Computed values

When C18H12Lu2O14 (P-1) is calculated with HSE06, the theoretical band gap is 4.32 eV.
We ran HSE06 on C15 Laves phase BaRh2 and found that its theoretical band gap is 0.00 eV. In the lab, it shows a band gap of 0 eV (C15, a metal, no gap).